Q: What does DFT (PBEsol) give for In$_{4}$N$_{2}$PAs in No. 82 (+3% biaxial strain in (001), no Poisson relaxation)?
A: The calculated band gap is 0.00 eV.